{"compound": "rubidium niobium fluoride Rb2Nb3F9", "space_group": "No. 12", "method": "DD-r²SCANH with spin-orbit coupling", "calculated bandgap energy [eV]": 3.75}
{"compound": "Mg2CdSeS2", "space_group": "No. 36", "method": "HSE06", "calculated bandgap energy [eV]": 3.39}
{"compound": "Tl2Cu2Hf3Se8", "space_group": "C2/m", "method": "r²SCAN", "calculated bandgap energy [eV]": 0.80}
{"compound": "Y2MoO3(SeO3)3", "space_group": "No. 2", "method": "HSE06", "calculated bandgap energy [eV]": 4.18}